First-principles data

HSEsol run on (100) tetragonal Ni₈Pt surface (space group I4/mmm), film thickness 15.0 Å (remark: doubtful: it includes the strain energy of another functional's geometry) finished: surface energy = 1.7 J/m²
r²SCAN run on (101) tetragonal MoNTa surface (space group P4/nmm), film thickness 8.6 Å finished: surface energy = 3.4 J/m²
DFT-LDA run on (112̄0) rhombohedral CCrNZr surface (space group R3m), film thickness 6.3 Å (remark: not the ground state; doubtful: it includes the strain energy of another functional's geometry) finished: surface energy = 2.8 J/m²
MACE-MPA-0 (machine-learned potential) run on (112̄0) trigonal S₃Sc₂Y surface (space group P3̄m1), film thickness 7.4 Å finished: surface energy = 0.9 J/m²
DFT-LDA run on (111) cubic Mg₆NSi₂ surface (space group Fm3̄m), film thickness 19.5 Å (remark: doubtful: it includes the strain energy of another functional's geometry) finished: surface energy = 0.8 J/m²
PBEsol+D3(BJ) run on (110) cubic F₆Rb₂Si surface (space group Fm3̄m), film thickness 11.9 Å (remark: doubtful: it includes the strain energy of another functional's geometry) finished: surface energy = 0.3 J/m²
MACE-MPA-0 (machine-learned potential) run on (100) orthorhombic Ga₄Sr₃ surface (space group Immm), film thickness 6.4 Å finished: surface energy = 0.7 J/m²
HISS run on (101̄0) hexagonal Pt₂Sc₃Sn₃ surface (space group P6̄2m), film thickness 12.8 Å (remark: doubtful: it includes the strain energy of another functional's geometry) finished: surface energy = 1.5 J/m²
SCAN+rVV10 run on (112̄0) rhombohedral Li₂Na₂P₂Sr surface (space group R3̄m), film thickness 6.6 Å (remark: doubtful: it includes the strain energy of another functional's geometry) finished: surface energy = 0.9 J/m²
SG4 run on (101̄0) trigonal AgAu₂CaZn₂ surface (space group P3̄m1), film thickness 7.7 Å (remark: doubtful: it includes the strain energy of another functional's geometry) finished: surface energy = 1.2 J/m²
r²SCAN run on (112̄0) hexagonal CSY₂ surface (space group P6₃/mmc), film thickness 9.2 Å finished: surface energy = 1.6 J/m²
r²SCAN run on (110) orthorhombic Pb₂S₃Sn surface (space group Pmmn), film thickness 11.7 Å finished: surface energy = 0.2 J/m²
HSE run on Mn2Rh3Si (space group Cmmm), (010) surface, 12.6 Å film (remark: doubtful: it includes the strain energy of another functional's geometry) finished: surface energy = 2.0 J/m²
WC run on (112̄0) hexagonal BiK₂Rb surface (space group P6̄m2), film thickness 6.2 Å (remark: doubtful: it includes the strain energy of another functional's geometry) finished: surface energy = 0.2 J/m²
GAM run on (112̄0) hexagonal Ni₃Ru₅ surface (space group P6̄m2), film thickness 5.3 Å (remark: doubtful: it includes the strain energy of another functional's geometry) finished: surface energy = 3.0 J/m²
DFT-LDA run on (112̄0) hexagonal MgPbSSe surface (space group P6̄m2), film thickness 4.0 Å (remark: doubtful: it includes the strain energy of another functional's geometry) finished: surface energy = 0.4 J/m²
DFT-LDA run on (110) tetragonal GePb₄Te₅ surface (space group I4), film thickness 14.2 Å (remark: doubtful: it includes the strain energy of another functional's geometry) finished: surface energy = 0.4 J/m²
GGA-PBEsol run on Cu2HgIn2S5 (space group Cm), (010) surface, 3.9 Å film finished: surface energy = 0.4 J/m²
PET-OMat-S (machine-learned potential) run on (101̄0) hexagonal Fe₂Mg surface (space group P6₃/mmc), film thickness 4.1 Å finished: surface energy = 1.4 J/m²
optB88-vdW run on (101̄1) rhombohedral IrPt surface (space group R3̄m), film thickness 4.7 Å (remark: doubtful: it includes the strain energy of another functional's geometry) finished: surface energy = 2.5 J/m²
MACE-MPA-0 (machine-learned potential) run on (001) monoclinic Ir₂La₅ surface (space group C2/c), film thickness 3.6 Å (remark: doubtful) finished: surface energy = 0.7 J/m²
HSE run on (112̄0) trigonal ordered In₀.₂₅Al₀.₇₅P₀.₂₅As₀.₇₅ surface (space group P3m1), film thickness 6.1 Å finished: surface energy = 0.7 J/m²
LDA+U run on (100) monoclinic CO₅Ti₄ surface (space group C2/m), film thickness 12.2 Å (remark: doubtful: it includes the strain energy of another functional's geometry) finished: surface energy = 0.9 J/m²
HSE run on (010) monoclinic AgCaLaSe₃ surface (space group P2₁/m), film thickness 8.3 Å finished: surface energy = 0.5 J/m²
HSEsol run on (001) orthorhombic AlNi₃ surface (space group Pmmn), film thickness 8.6 Å (remark: doubtful: it includes the strain energy of another functional's geometry) finished: surface energy = 2.2 J/m²
r2SCAN+D3(BJ)-ATM run on Sc3IrO (space group R-3c), (10-10) surface, 7.0 Å film (remark: doubtful: it includes the strain energy of another functional's geometry) finished: surface energy = 1.6 J/m²
GGA-PBEsol run on (010) orthorhombic AsGa₃NP surface (space group Imm2), film thickness 7.4 Å finished: surface energy = 0.7 J/m²
r²SCAN run on (110) XA-type CoFe₂Si surface, film thickness 5.9 Å finished: surface energy = 2.3 J/m²
HSE run on (110) tetragonal Hf₂NiTa surface (space group P4/mmm), film thickness 8.8 Å (remark: doubtful: it includes the strain energy of another functional's geometry) finished: surface energy = 1.9 J/m²
TM run on GaNbO4 (space group P2/c), (001) surface, 9.9 Å film (remark: doubtful: it includes the strain energy of another functional's geometry) finished: surface energy = 1.4 J/m²
HSE run on (100) tetragonal ordered In₀.₇₅Ga₀.₂₅P surface (space group I4̄2m), film thickness 5.8 Å finished: surface energy = 0.9 J/m²
r²SCAN run on (112̄0) trigonal HgS₂SeZn₂ surface (space group P3m1), film thickness 7.9 Å finished: surface energy = 0.3 J/m²